crystal  system  method  remark  result
OH-terminated amorphous HfO$_{2}$ (6.7 OH nm⁻²)  surface Hf atom (bonded to 7 O, and to Si of the adsorbate; 3.3 Å below the adsorbate-free surface's top heavy atom) beside intact adsorbed SiH2, coverage = 0.84/nm2  PBEsol ΔSCF on r²SCAN+rVV10 geometries  its lab check passed, but had no case like this; one small patch, and a learned potential made the glass; at best metastable, as a reacted form is lower; a bond of the surface opens; less sure for a transition metal in a compound  core-level Hf 4f7/2 binding-energy shift (relative to the substrate's own line) -0.51 eV
H$_{3}$PO$_{4}$-induced splitting of Cd(OH)(H$_{2}$O)$_{2}$-SeH (CdSe model cluster) at its Cd–Se bond under aqueous conditions  3 additional explicit water molecules, 1 M etchant, direct pathway without adduct formation  ωB97M-V/SMD//B3LYP-D4  this method missed its lab check; includes the metal's uptake of water; the metal may hold too few waters  electronic energy of the reactant complex relative to the separated reactants -139.9 kJ/mol; electronic energy of the transition state relative to the separated reactants (2 Cd-O bonds form and Cd-Se breaks) -84.4 kJ/mol; electronic energy of the product complex relative to the separated reactants -93.2 kJ/mol